{"compound": "InSn2Te4", "space_group": "I-42d", "system": "(110) surface, 11.1 Å film", "method": "WC", "remark": "doubtful: it includes the strain energy of another functional's geometry", "surface energy σ [J/m^2]": 0.26}
{"compound": "VMoIr6", "space_group": "P-6m2", "system": "Cu substituting for Ir (site 2 of 2), 8.33% Cu", "method": "DFT (r2SCAN)", "unit-cell edge length a [angstrom]": 5.446, "c [angstrom]": 4.350, "average distance from the dopant site to its 12 nearest neighbors [angstrom]": 2.704, "lattice volume change on a per-atom basis [%]": -0.713}
{"compound": "BaGa2B2O7", "space_group": "Cmcm", "system": "neutral B vacancy, 24-atom cell", "method": "r2SCAN+D3(BJ)", "remark": "doubtful: the run may have ended in a false, metastable or unconverged electronic or spin state", "maximum local spin moment [μ_B]": 0.859}
{"compound": "orthorhombic HfPdAu2", "space_group": "Pmmn, orthorhombic", "system": "neutral missing Au atom, 32-atom supercell, referenced to the pure elements", "method": "DFT (r2SCAN)", "energy of formation [eV]": 1.67}
{"compound": "tetragonal Ca2Rh4InGa3", "space_group": "P-4m2, tetragonal", "system": "neutral In-on-Rh antisite (site 1 of 3), periodic cell with 30 atoms", "method": "DFT-PBEsol", "density of states within about 0.4 eV of the Fermi energy [states/eV per atom]": 0.449}
{"compound": "tetragonal Y3Fe4Ga4", "space_group": "I-42m, tetragonal", "system": "neutral missing Ga atom, 33-atom supercell, referenced to the pure elements", "method": "MACE-MPA-0 (machine-learned potential)", "energy of formation [eV]": 1.80}
{"compound": "tetragonal SrPd2GeP", "space_group": "I4mm, tetragonal", "method": "r2SCAN+SOC", "density of states within about 0.4 eV of the Fermi energy [states/eV per atom]": 0.452}
{"compound": "tetragonal Ca2Pt7GaSi3", "space_group": "I-4m2, tetragonal", "system": "neutral missing Si atom (5-fold site), 26-atom supercell, referenced to the pure elements", "method": "DFT (r2SCAN)", "energy of formation [eV]": 3.10}
{"compound": "monoclinic InAl2GaP3As", "space_group": "Pm, monoclinic", "method": "HSE12", "calculated band-gap energy [eV]": 2.38}
{"compound": "tetragonal TiNiCu2", "space_group": "P4/nmm, tetragonal", "system": "(001) slab, t_film = 10.4 Å", "method": "TM", "density of states within about 0.2 eV of the Fermi energy [states/eV per atom]": 0.708}
{"compound": "rhombohedral Ga5N2PAs2", "space_group": "R3m, rhombohedral", "system": "(11-20) slab, t_film = 3.6 Å", "method": "WC", "electron affinity χ [eV]": 3.50}
{"compound": "monoclinic Zr2S3", "space_group": "C2/m, monoclinic", "system": "(010) slab, t_film = 5.4 Å", "method": "DFT (r2SCAN)", "mean nearest-neighbour (NN) spacing [angstrom]": 2.527, "distance between the top and bottom atomic planes of the slab [angstrom]": 3.728, "minimum interatomic distance [angstrom]": 2.507}
{"compound": "V3RuRh4", "space_group": "Amm2", "system": "Mn substituting for V (site 1 of 3), 1 in 12", "method": "hybrid DFT (HSE06)", "remark": "doubtful: the cells may be in different spin or electronic states, so their differences needn't come from the stated change", "density of states within about 0.4 eV of the Fermi energy [states/eV per atom]": 0.477, "total spin moment per cell [μ_B]": 16.62}
{"compound": "rhombohedral scandium(III) selenide (Sc2Se3)", "space_group": "R-3m, rhombohedral", "system": "two-dimensional crystal, 1 layer thick", "method": "TASK", "electron affinity χ [eV]": 4.50}
{"compound": "monoclinic InAl3P3As", "space_group": "Cm, monoclinic", "system": "neutral missing In atom, periodic cell with 48 atoms", "method": "OFR2", "remark": "doubtful: the moment doesn't fit the electron count, so bands are partly filled on this k-mesh", "total spin moment per cell [μ_B]": 2, "maximum local spin moment [μ_B]": 0.306}
{"compound": "orthorhombic YPdGa", "space_group": "Pnma, orthorhombic", "system": "(001) slab, t_film = 15.0 Å", "method": "r2SCAN+SOC", "E_vac − E_F [eV]": 3.13}
{"compound": "tetragonal Zr4WZn3", "space_group": "P4/mmm, tetragonal", "system": "(110) slab, t_film = 11.8 Å", "method": "r2SCAN+SOC", "calculated band-gap energy [eV]": 0.00}
{"compound": "hexagonal LiSrP", "space_group": "P6_3/mmc, hexagonal", "system": "(11-20) slab, t_film = 8.7 Å", "method": "hybrid DFT (HSE06)", "mean nearest-neighbour (NN) spacing [angstrom]": 2.629, "distance between the top and bottom atomic planes of the slab [angstrom]": 6.993, "minimum interatomic distance [angstrom]": 2.335}
{"compound": "monoclinic Zn4STe3", "space_group": "Cm, monoclinic", "method": "Stillinger-Weber (force field)", "volume per atom [Å³ per atom]": 26.1}
{"compound": "Ta6NbN7", "space_group": "Pm", "method": "hybrid DFT (HSE06)", "density of states within about 0.4 eV of the Fermi energy [states/eV per atom]": 0.027}
{"compound": "tetragonal Ti2VFe", "space_group": "P4/mmm, tetragonal", "system": "(110) slab, t_film = 8.3 Å", "method": "DFT-PBEsol", "surface energy σ [J/m^2]": 2.30}
{"compound": "monoclinic MgSn2O3", "space_group": "C2/m, monoclinic", "method": "DFT-PBEsol", "median optical transition energy [eV]": 4.523}
{"compound": "tetragonal zirconium germanate (ZrGeO4)", "space_group": "I4_1/amd, tetragonal", "system": "(110) slab, t_film = 4.7 Å", "method": "hybrid DFT (HSE06)", "electron affinity χ [eV]": 3.82}
{"compound": "trigonal Ga2AlPAs2", "space_group": "P3m1, trigonal", "system": "neutral missing Al atom (next to 1 As and 3 P), 48-atom supercell, referenced to the pure elements", "method": "DFT-PBEsol", "remark": "doubtful", "energy of formation [eV]": 4.29}
{"compound": "orthorhombic Ta3Ir5", "space_group": "Cmmm, orthorhombic", "method": "hybrid DFT (HSE06)", "density of states within about 0.4 eV of the Fermi energy [states/eV per atom]": 0.511}
{"compound": "tetragonal Nb2VAu2", "space_group": "I4/mmm, tetragonal", "system": "Mo replacing vanadium, site fraction 1/5", "method": "DFT-PBEsol", "substitutional energy [eV]": -0.26}
{"compound": "cubic Co4InO8", "space_group": "F-43m, cubic", "method": "DFT-PBEsol", "remark": "without LO-TO splitting", "highest Γ-point phonon frequency [cm-1]": 737}
{"compound": "PdCu8", "system": "(100) thin film, ~12 Å slab cut parallel to {110} of the cubic parent structure, with Au occupying the outermost Cu sites", "method": "DFT (r2SCAN)", "density of states within about 0.2 eV of the Fermi energy [states/eV per atom]": 0.262}
{"compound": "TaW4Mo4", "system": "(100) thin film, roughly 10 angstroms thick, using the ordered phase's crystallographic axes", "method": "DFT (r2SCAN)", "density of states within about 0.2 eV of the Fermi energy [states/eV per atom]": 0.728}
{"compound": "Ta2RuPt", "space_group": "C2/m", "system": "(001) surface, 9.7 Å film", "method": "DFT (r2SCAN)", "surface energy σ [J/m^2]": 2.32}
{"compound": "orthorhombic Nb3V2Ru3", "space_group": "Amm2, orthorhombic", "method": "MS-PBEl", "remark": "doubtful: it includes the strain energy of another functional's geometry", "E_mix (ref. V5Ru3 and Nb5Ru3, both Cmmm) [meV atom⁻¹]": 31.92}
{"compound": "tetragonal TiNb2Si2", "space_group": "P4/mbm, tetragonal", "system": "In replacing Si, site fraction 1/12", "method": "r2SCAN+SOC", "substitutional energy [eV]": 2.63}